Simulation summary

Compound; Symmetry; Case; Method; Remark; Result
Al(SO4)(OH); C2/c; -; r2SCAN; -; ε_elec from r2SCAN 2.59
barium yttrium telluride BaY2Te4; Pnma; (100)-oriented surface; r²SCAN+rVV10; -; ionization potential 4.55 eV
bismuth oxytelluride; I4/mmm; Zn_Bi defect; a hydrogen-like model (on r²SCAN's band mass); a hydrogen-like estimate; "acceptor transition level relative to the valence band maximum 0.00 eV; deepest defect level measured from the nearest band edge 0.00 eV"
copper niobium oxide Cu3Nb2O8; P-1; (112)-oriented surface; r2SCAN; -; surface formation energy 0.78 J/m2